DFT results

| compound | system | functional | remark | shift of the vacuum level by the adsorbate (relative to the adsorbate-free surface) [eV] |
|---|---|---|---|---|
| silicon (100) surface in the 2×1 reconstruction with one hydrogen atom bonded to each dimer atom | reacted GeCl4 (split into Cl3Ge (on Si) and Cl (on Si)), adsorption density 0.85 nm⁻² | r²SCAN on r²SCAN+rVV10 geometries | other products may be lower | 0.81 |
| amorphous Al2O3 bearing 7.2 OH groups per square nanometer | reacted atomic S (turned into HOS (with OH from the slab, on Al)), adsorption density 0.90 nm⁻² | r²SCAN on r²SCAN+rVV10 geometries | one small patch, and a learned potential made the glass; the surface is metastable, as it has a lower form; other products may be lower | 0.16 |
| amorphous HfO2 with 6.7 OH per nm² | intact adsorbed HfF4, coverage 0.84 per nm² | r²SCAN on r²SCAN+rVV10 geometries | one small patch, and a learned potential made the glass | 0.83 |
| β-Si3N4(0001) with 6.0 F and 6.0 NH per nm² | reacted Hf(OMe)4 (turned into C4H12FHfO4 (with F from the slab, on Si)), adsorption density 0.67 nm⁻² | r²SCAN on r²SCAN+rVV10 geometries | other products may be lower | -0.04 |
| dried a-SiO2 with strained, exposed Si atoms and 1.4 free OH groups per nm² | intact adsorbed MeSH, adsorption density 0.69 nm⁻² | r²SCAN on r²SCAN+rVV10 geometries | one small patch, and a learned potential made the glass; the surface is metastable, as it has a lower form | -0.91 |
| amorphous InGaZnO4 with 6.9 OH per nm² | adsorbed product of the step O-H* + ZnEt2 → O-ZnEt* + C2H6, coverage 0.86 per nm² | r²SCAN on r²SCAN+rVV10 geometries | one small patch, and a learned potential made the glass; the surface is metastable, as it has a lower form; the product may have lower forms | 0.12 |